According to DFT (PBEsol), AlRu2La2 (100) (Immm) (6.0 Å thick film) has an E_vac − EF of 3.22 eV.